{"compound": "rutile SnO₂", "system": "Mg_Sn center, charge 0, spin 1, about C2v symmetry, nucleus: Sn with 6 O at 2.01 to 2.15 Å, 2.15 Å from the atom with the most spin, mean of 2 alike", "method": "DFT-HSE06", "remark": "the isotropic part lacks core polarization", "a_iso(¹¹⁹Sn) [MHz]": 72.0, "anisotropic ¹¹⁹Sn hyperfine coupling constant b (A∥ = a + 2b) [MHz]": 2.81}